DFT results

compound  space group  system  theory  cell volume per atom [Å^3/atom]
ordered Ca₂Sn₀.₅Ge₀.₅S₃  #12  -  SevenNet-l3i5 (machine-learned potential)  23.4
CdGePAs  #5  -  PET-OMAD-S (machine-learned potential)  23.5
intermetallic NbV₄Rh₅  #123  -  BEEF-vdW  14.2
intermetallic Ba₄Ni  #43  +1% biaxial strain in the (001) plane  GAM  55.4